Calculated properties

When intermetallic LuNi4Sn in No. 216 is calculated with r2SCAN, the elastic constant C11 is 220 GPa, the elastic constant C12 is 128 GPa and the elastic constant C44 is 69.6 GPa.

We ran r2SCAN on magnesium gold germanide (Mg5Au6Ge) in No. 65 and found that its spectral width of the hyperbolic regime is 0.00 eV and its mean ε2 over 800–2500 nm (interband only, no Drude term) is 66.

We ran r2SCAN on intermetallic In5Sn in No. 12 and found that its computed band gap in the presence of spin-orbit coupling is 0.00 eV.

When Y3ScS4 in Cmmm is calculated with r2SCAN, the main component V_zz of the EFG tensor at Sc is 0.09 ×10²¹ V/m², the (V_xx − V_yy)/V_zz at the Sc site is 0.64, the magnitude of C_Q(Sc) is 0.471 MHz and the highest Sc NQR frequency is 0.097 MHz.

We ran r2SCAN on intermetallic Ca2LaIn3 in No. 65 and found that its unscreened intraband plasma energy is 3.63 eV, its minimum Drude plasma frequency over polarization directions is 3.50 eV, its lowest plasmon energy is 11.45 eV, its Q_LSP (−ε′/ε″) at 633 nm is 0.32, its solar absorptance α_s (opaque) is 38 % and its T_lum (film thickness 10 nm) is 25 %.

We ran r2SCAN on intermetallic NbRuRhAu in No. 47 and found that its magnitude of C_Q(Ru) is 47.7 MHz, its highest Ru NQR frequency is 13.4 MHz, its main component V_zz of the EFG tensor at Rh is 3.45 ×10²¹ V/m² and its (V_xx − V_yy)/V_zz at the Rh site is 0.95.

When indium hafnium fluoride (In3HfF9) in No. 9 is calculated with HSE06, the computed direct band gap is 3.19 eV, the computed band gap in the presence of spin-orbit coupling is 2.99 eV and the computed minimum vertical band gap in the presence of SOC is 3.17 eV.

When Sc6As2PSe3 in No. 12 is calculated with r2SCAN, the occupation n_3p per P atom is 4.1, the phosphorus 3p band centre (filled states only, Fermi level at zero) is -3.67 eV, the occupation n_4p per Se atom is 4.8 and the selenium 4p band centre (filled states only, Fermi level at zero) is -4.77 eV.

When strontium copper zinc antimonide (Sr3Cu2Zn2Sb4) in No. 164 is calculated with r²SCAN+rVV10, the E_f is -0.72 eV/atom.

When Ba2MgC6O6N6 in R-3 is calculated with r2SCAN, the main component V_zz of the EFG tensor at Ba is 11.2 ×10²¹ V/m², the (V_xx − V_yy)/V_zz at the Ba site is 0.00, the magnitude of C_Q(Ba) is 64.0 MHz, the highest Ba NQR frequency is 32.0 MHz, the main component V_zz of the EFG tensor at Mg is -0.49 ×10²¹ V/m² and the (V_xx − V_yy)/V_zz at the Mg site is 0.00.

We ran r2SCAN on intermetallic ScZrZn2 in No. 123 and found that its occupation n_3d per Sc atom is 2.1, its scandium 3d band centre (filled states only, Fermi level at zero) is -1.56 eV, its occupation n_4d per Zr atom is 3.5, its zirconium 4d band centre (filled states only, Fermi level at zero) is -1.53 eV, its occupation n_3d per Zn atom is 9.9 and its zinc 3d band centre (filled states only, Fermi level at zero) is -7.16 eV.

We ran r2SCAN on intermetallic La4YIn5 in No. 123 and found that its shear modulus G is 22.9 GPa, its Young's modulus E is 60.0 GPa, its ν is 0.31, its calculated density is 6.74 g/cm^3, its bulk modulus under hydrostatic loading is 53.2 GPa and its universal anisotropy index A^U is 3.1.

When Pd2As2O7 in C2/c is calculated with r2SCAN, the density of states effective mass for electrons is 2.3 m_0, the effective density of states at the conduction band edge at 300 K is 8.8e+19 per cm³, the ΔE to next CB is 0.29 eV, the effective mass of a hole (m*_h) is 12 m_0, the effective hole mass for density of states calculations is 13 m_0 and the effective density of states at the valence band edge at 300 K is 1.2e+21 per cm³.

We ran r2SCAN on intermetallic NaIrIn3 in No. 65 and found that its σ_abs/V for a small spherical nanoparticle in water at λ = 400–700 nm is 16 μm²/μm³ and its σ_abs/V for a small spherical nanoparticle in water at λ = 700–1350 nm is 6.2 μm²/μm³.

We ran r2SCAN on intermetallic TiNb4Mn5 in No. 123 and found that its CIE L* is 84, its a* (CIELAB colour) is -1, its CIELAB yellow-blue coordinate b* is 1 and its metric chroma C*_ab is 1.

When Sr6Sn2ON in No. 225 is calculated with r²SCAN+rVV10, the elastic constant C11 is 83.3 GPa, the elastic constant C12 is 32.4 GPa and the elastic constant C44 is 38.9 GPa.